| Compound | Space group | Case | Method | Remark | Result | experimental value |
|---|---|---|---|---|---|---|
| AlN | Fm-3m, #225 | As_Al, 1 out of 27 | DD-r²SCANH | - | computed width of the largest electronic gap close to EF 5.150 eV; computed electronic gap between occupied and empty levels 5.150 eV | undoped AlN (P63mc): band gap 6.1 eV |
| Sn2Si5 | C2/m, #12 | - | HSE06 | - | computed width of the largest electronic gap close to EF 0.666 eV; computed electronic gap between occupied and empty levels 0.666 eV | - |
| ScGa2AlN4 | Pm, #6 | - | HSE06 | - | computed width of the largest electronic gap close to EF 4.048 eV; computed electronic gap between occupied and empty levels 4.048 eV | - |
| In2Al5Sb7 | I-4m2, #119 | Si_Al (site 3 of 3), 1 out of 10 | HSE06 | - | computed width of the largest electronic gap close to EF 0.763 eV; computed electronic gap between occupied and empty levels 0.000 eV | - |
| CuPN2 | I-42d | Pt substituting for P, 25% Pt | HSE06 | doubtful: the cells may be in different spin or electronic states, so their differences needn't come from the stated change | computed width of the largest electronic gap close to EF 1.597 eV; computed electronic gap between occupied and empty levels 0.000 eV | - |
| AlBNP | Pmc21, #26 | B_Al (q = 0), simulation box of 64 atoms | PBE0 | - | computed width of the largest electronic gap close to EF 2.375 eV; computed electronic gap between occupied and empty levels 2.375 eV | - |
| LiOH | P4/nmm, #129 | Va_O (q = 0), simulation box of 24 atoms | HSE06+D3 | - | computed width of the largest electronic gap close to EF 5.757 eV; computed electronic gap between occupied and empty levels 5.757 eV | - |
| BaMgLaRuO6 | I-4, #82 | Cs_Ba, 1 out of 4 | HSE06 | not the ground state | computed width of the largest electronic gap close to EF 1.766 eV; computed electronic gap between occupied and empty levels 0.000 eV; net spin magnetisation per cell 11 μ_B; highest spin magnetic moment among all atomic sites 1.971 μ_B | - |